DFT results

bare (111)-oriented platinum surface, Cl atom (bonded to 3 Pt of the surface) of the adsorbed product of the step MoOCl4 → MoOCl3* + Cl*, adsorbed at an areal density of 0.94/nm² / r2SCAN+rVV10 (remark: the program warned about the relaxation's electronic state; the product may have lower forms) / shortest bond length Cl-Pt (to the surface): 2.46 Å / longest bond length Cl-Pt (to the surface): 2.47 Å / height above the adsorbate-free surface's top heavy atom: 1.8 Å